Simulation summary

the study of a defect (r2SCAN, against HSE06's band edges) run on chalcopyrite AlAs2In (space group I-42d), Be-on-Al substitution finished: defect formation enthalpy at mid-gap E_F under the growth conditions most favourable to the defect = 0.13 eV
the study of a defect (r2SCAN, against HSE06's band edges) run on 24R-CSi (space group R3m), Cu interstitial finished: defect formation enthalpy at mid-gap E_F under the growth conditions most favourable to the defect = 4.46 eV, Cu_i formation energy (E_F at midgap, elemental Cu reference) = 4.46 eV
the study of a defect (r2SCAN, against HSE06's band edges) run on Sm6Ge2RuS14 (space group P21), interstitial H finished: defect formation enthalpy at mid-gap E_F under the growth conditions most favourable to the defect = 1.53 eV
the study of a defect (r2SCAN, against HSE06's band edges) run on Ba5Nb2O11 (space group C2/c), H interstitial finished: defect formation enthalpy at mid-gap E_F under the growth conditions most favourable to the defect = 0.40 eV
the study of a defect (r2SCAN, against HSE06's band edges) run on B3O5Tl (space group C2/c), N-on-O substitution finished: defect formation enthalpy at mid-gap E_F under the growth conditions most favourable to the defect = 1.77 eV
the study of a defect (r2SCAN+rVV10, against HSE06's band edges) run on In4Li4Mg3S20Zn9 (space group P1), P-on-S substitution finished: defect formation enthalpy at mid-gap E_F under the growth conditions most favourable to the defect = 1.40 eV
the study of a defect (r2SCAN, against HSE06's band edges) run on Cd2MgO4Zn (space group Imma), N-on-O substitution finished: defect formation enthalpy at mid-gap E_F under the growth conditions most favourable to the defect = 3.28 eV
the study of a defect (r2SCAN, against HSE06's band edges, with one trapped carrier's self-interaction removed) run on Se7Si4Te (space group P2), Al-on-Si substitution finished: defect formation enthalpy at mid-gap E_F under the growth conditions most favourable to the defect = 0.07 eV